Computed values

Task: estimate the LAK on r²SCAN geometries result for an O atom (bonded to 2 In and 1 Zn; 3.50 Å from the defect) at an O vacancy (charge +2; the missing O was bonded to 1 In, 2 Ga and 1 Zn; nearest metals Ga at 2.1 Å, In at 2.2 Å, Ga at 2.3 Å, Zn at 2.4 Å and Ga at 3.6 Å) in a-InGaZnO<sub>4</sub> (cooling rate 270 K/ps) (remark: such values missed their lab check; a learned potential made the glass).
Answer: quadrupole coupling C_Q of ¹⁷O 5.07 MHz